DFT results

Calculations on gaseous SbH2(OSiMe3)⁺ (doublet, in loosely held pieces, cation of: dihydrido(trimethylsiloxo)antimony) with ωB97X-D3(BJ) yield a net Hirshfeld charge on the Sb atom of 0.79 e and a Hirshfeld spin population on the Sb atom of 0.86.